At the r2SCAN+rVV10 level, F2 adsorbed on the clean Pd(111) surface (coverage 0.95 per nm², reacted: split into 2 × F (on Pd), 1 F-F bond opened) shows a net Bader charge of the original adsorbate species of -1.27 e and a change in work function on adsorption (ΔΦ) of 0.44 eV.